Calculated properties

With HSE06 + SOC, we obtain for the junction between CdTe0.5Se0.5 and Ga0.5In0.5Sb, strained to Ga0.5In0.5Sb (110) a valence band discontinuity ΔE_v (positive if higher in CdTe0.5Se0.5) of -0.999 eV, a calculated bandgap of CdTe0.5Se0.5 of 1.19 eV and a calculated bandgap of Ga0.5In0.5Sb of 0.241 eV.
With HSE06 + SOC, we obtain for the junction between gallium nitride and Ga0.8125Al0.1875N, strained to GaN (0001) (remark: this method failed a lab check: barrier for holes) a valence band discontinuity ΔE_v (positive if higher in GaN) of 0.148 eV.
With a dielectric-dependent hybrid + SOC, we obtain for the junction between β-AlGaO3 and β-Ga2O3, strained to β-Al0.75Ga1.25O3 (−201) (remark: this method failed a lab check: barrier for holes) a valence band discontinuity ΔE_v (positive if higher in β-AlGaO3) of -0.206 eV.
Calculations on the junction between La0.5Bi0.5Ga0.5Y0.5O3 and lead zirconate, strained to PbHfO3 (001) with a dielectric-dependent hybrid + SOC yield a valence band discontinuity ΔE_v (positive if higher in La0.5Bi0.5Ga0.5Y0.5O3) of -0.347 eV, a calculated bandgap of La0.5Bi0.5Ga0.5Y0.5O3 of 3.92 eV and a calculated bandgap of PbZrO3 of 3.62 eV.
With a dielectric-dependent hybrid + SOC, we obtain for the junction between Ag0.5K0.5NbO3 and Pb0.5Ba0.5HfO3, strained to PrScO3 (001) a valence band discontinuity ΔE_v (positive if higher in Ag0.5K0.5NbO3) of -0.221 eV, a calculated bandgap of Ag0.5K0.5NbO3 of 2.70 eV and a calculated bandgap of Pb0.5Ba0.5HfO3 of 3.96 eV.
Calculations on the junction between CaSn0.5Hf0.5O3 and calcium stannate, strained to SrTiO3 (001) with a dielectric-dependent hybrid + SOC yield a valence band discontinuity ΔE_v (positive if higher in CaSn0.5Hf0.5O3) of 0.137 eV, a calculated bandgap of CaSn0.5Hf0.5O3 of 7.04 eV and a calculated bandgap of CaSnO3 of 5.19 eV.
Calculations on the junction between indium phosphide and GaSb0.375P0.625, strained to InP (001) with HSE06 + SOC yield a valence band discontinuity ΔE_v (positive if higher in InP) of -0.732 eV and a calculated bandgap of InP of 1.38 eV.
With HSE06 + SOC, we obtain for the junction between Ga0.9375Al0.0625N and Ga0.4375Al0.5625N, strained to GaN (0001) (remark: this method failed a lab check: barrier for holes) a valence band discontinuity ΔE_v (positive if higher in Ga0.9375Al0.0625N) of 0.289 eV.
Calculations on the junction between Zn0.8125Mg0.1875O and Mg0.0625Cd0.125Zn0.8125O, strained to GaN (0001) with HSE06 + SOC (remark: this method failed a lab check: barrier for holes) yield a valence band discontinuity ΔE_v (positive if higher in Zn0.8125Mg0.1875O) of -0.163 eV.
With HSE06 + SOC, we obtain for Si0.09375Ge0.90625/Zn0.6875Cd0.3125S on Ge(110) a valence band discontinuity ΔE_v (positive if higher in Si0.09375Ge0.90625) of 1.99 eV, a calculated bandgap of Si0.09375Ge0.90625 of 0.749 eV and a calculated bandgap of Zn0.6875Cd0.3125S of 2.57 eV.
Calculations on the junction between Al0.25Ga0.75As0.9375Sb0.0625 and germanium, strained to GaAs (110) with HSE06 + SOC yield a valence band discontinuity ΔE_v (positive if higher in Al0.25Ga0.75As0.9375Sb0.0625) of -0.635 eV, a calculated bandgap of Al0.25Ga0.75As0.9375Sb0.0625 of 1.50 eV and a calculated bandgap of Ge of 0.711 eV.
With HSE06 + SOC, we obtain for the junction between gallium antimonide and Cd0.625Mg0.375S0.125Se0.875, strained to InAs (110) a valence band discontinuity ΔE_v (positive if higher in GaSb) of 1.84 eV, a calculated bandgap of GaSb of 0.619 eV and a calculated bandgap of Cd0.625Mg0.375S0.125Se0.875 of 2.05 eV.
Calculations on KTa0.25Sb0.75O3/KTaO3 on KTa0.25Sb0.75O3(001) with a dielectric-dependent hybrid + SOC yield a valence band discontinuity ΔE_v (positive if higher in KTa0.25Sb0.75O3) of -0.275 eV, a calculated bandgap of KTa0.25Sb0.75O3 of 3.13 eV and a calculated bandgap of KTaO3 of 3.79 eV.
With a dielectric-dependent hybrid + SOC, we obtain for PbTiO3/Ba0.5Sr0.5TiO3 on NdScO3(001) a valence band discontinuity ΔE_v (positive if higher in PbTiO3) of 0.799 eV, a calculated bandgap of PbTiO3 of 2.33 eV and a calculated bandgap of Ba0.5Sr0.5TiO3 of 3.18 eV.
Calculations on the junction between β-Ga1.5In0.5O3 and β-In0.5Al0.5GaO3, strained to β-In0.5Al0.5GaO3 (010) with a dielectric-dependent hybrid + SOC (remark: this method failed a lab check: barrier for holes) yield a valence band discontinuity ΔE_v (positive if higher in β-Ga1.5In0.5O3) of -0.130 eV.
Calculations on the junction between Zn0.6875Mg0.3125O and Zn0.625Mg0.375O, strained to GaN (0001) with HSE06 + SOC (remark: this method failed a lab check: barrier for holes) yield a valence band discontinuity ΔE_v (positive if higher in Zn0.6875Mg0.3125O) of 0.0991 eV.
Calculations on the junction between lead titanate and barium titanate, strained to PbTiO3 (001) with a dielectric-dependent hybrid + SOC yield a valence band discontinuity ΔE_v (positive if higher in PbTiO3) of 0.841 eV, a calculated bandgap of PbTiO3 of 2.47 eV and a calculated bandgap of BaTiO3 of 3.20 eV.
Calculations on the junction between potassium niobate and sodium tantalate, strained to SrTiO3 (001) with a dielectric-dependent hybrid + SOC yield a valence band discontinuity ΔE_v (positive if higher in KNbO3) of 0.339 eV, a calculated bandgap of KNbO3 of 2.98 eV and a calculated bandgap of NaTaO3 of 4.45 eV.
Calculations on β-Al0.75Ga1.25O3/β-Al0.25Ga1.75O3 on β-Al1.25In0.5Ga0.25O3(010) with a dielectric-dependent hybrid + SOC (remark: this method failed a lab check: barrier for holes) yield a valence band discontinuity ΔE_v (positive if higher in β-Al0.75Ga1.25O3) of 0.00178 eV.
With a dielectric-dependent hybrid + SOC, we obtain for β-Al0.25Ga1.75O3/β-Al0.5In0.25Ga1.25O3 on β-Al0.5In0.25Ga1.25O3(010) (remark: this method failed a lab check: barrier for holes) a valence band discontinuity ΔE_v (positive if higher in β-Al0.25Ga1.75O3) of -0.0641 eV.
With a dielectric-dependent hybrid + SOC, we obtain for β-Al0.75Ga1.25O3/β-Ga2O3 on β-Ga2O3(001) (remark: this method failed a lab check: barrier for holes) a valence band discontinuity ΔE_v (positive if higher in β-Al0.75Ga1.25O3) of -0.0398 eV.
With HSE06 + SOC, we obtain for the junction between Zn0.875Mg0.125O and Mg0.25Cd0.25Zn0.5O, strained to Zn0.875Mg0.125O (10−10) (remark: this method failed a lab check: barrier for holes) a valence band discontinuity ΔE_v (positive if higher in Zn0.875Mg0.125O) of 0.131 eV.
With a dielectric-dependent hybrid + SOC, we obtain for β-Al0.25Ga1.75O3/β-Al0.75In0.5Ga0.75O3 on β-Al0.25Ga1.75O3(001) (remark: this method failed a lab check: barrier for holes) a valence band discontinuity ΔE_v (positive if higher in β-Al0.25Ga1.75O3) of -0.141 eV.
With a dielectric-dependent hybrid + SOC, we obtain for β-In0.5Ga1.5O3/β-Ga2O3 on β-Al0.25In0.25Ga1.5O3(001) (remark: this method failed a lab check: barrier for holes) a valence band discontinuity ΔE_v (positive if higher in β-In0.5Ga1.5O3) of 0.0454 eV.